compound; space group; case; theory; result
3R-MoS2; R3m; interstitial Ar; r²SCAN+rVV10; Bader charge of the Ar atom in charge state 0 -0.01 e
Si2CN4; Aea2; interstitial Ar; DFT-r2SCAN; "Bader charge of the Ar atom in charge state 0 -0.02 e; Bader charge of the Ar atom in charge state -2 -0.03 e; Bader charge of the Ar atom in charge state -4 -0.04 e"